Calculations on electron carriers in tetragonal GaO in P4_12_12 with HSE06 with spin–orbit coupling yield a (PF/τ)_max (300 K) of 18 ×10¹⁰ W/(m K² s), a (PF/τ)_max (600 K) of 43 ×10¹⁰ W/(m K² s) and a (PF/τ)_max (900 K) of 58 ×10¹⁰ W/(m K² s).
Calculations on cubic ZrFeRhAl in F-43m with r²SCAN yield a mean phonon frequency of 214 cm⁻¹, a Debye temperature ΘD based on the mean phonon frequency ⟨ω⟩ of 410 K, a largest gap in the vibrational density of states (VDOS) of 34 cm⁻¹, a vibrational energy at 0 K of 39.8 meV atom⁻¹ and a cv at 298 K of 0.328 J/(g K).
With r2SCAN with spin–orbit coupling, we obtain for electron carriers in orthorhombic CsAlH4 a (PF/τ)_max (300 K) of 21 ×10¹⁰ W/(m K² s), a (PF/τ)_max (600 K) of 35 ×10¹⁰ W/(m K² s) and a (PF/τ)_max (900 K) of 43 ×10¹⁰ W/(m K² s).
Calculations on monoclinic Li4SeO5 in C2/c with r²SCAN yield a Li-projected ⟨ωph⟩ of 412 cm⁻¹, a Se-projected ⟨ωph⟩ of 335 cm⁻¹ and an O-projected ⟨ωph⟩ of 461 cm⁻¹.